First-principles data

* beta-N4Si3, C_{N}–C_{N} pair, charge -1, spin 1/2, on the N site with 3 Si at a mean 1.73 Å and the N site with 3 Si at a mean 1.73 Å, about C3h symmetry, nucleus: N with 3 Si at 1.73 to 1.76 Å, 2.94 Å from the atom with the most spin, mean of 6 alike: DD-PBE0 on HSE06 geometries (remark: this charge is never the stable one) isotropic part of the nitrogen-14 hyperfine tensor 1.77 MHz, nitrogen-14 anisotropic hyperfine parameter (A∥ − a)/2 0.42 MHz, e²Qq/h (¹⁴N) -2.30 MHz, atomic spin population (Voronoi partitioning) 0.006 electrons
* wurtzite GaN, F_{N}, charge +1, spin 1/2, about Cs symmetry, nucleus: N with 4 Ga at 1.90 to 1.98 Å, 3.29 Å from the atom with the most spin: r2SCAN on HSE06 geometries (remark: this charge is never the stable one; in a test radical the isotropic part was over 25% off the all-electron value) isotropic part of the nitrogen-14 hyperfine tensor 5.50 MHz, nitrogen-14 anisotropic hyperfine parameter (A∥ − a)/2 0.65 MHz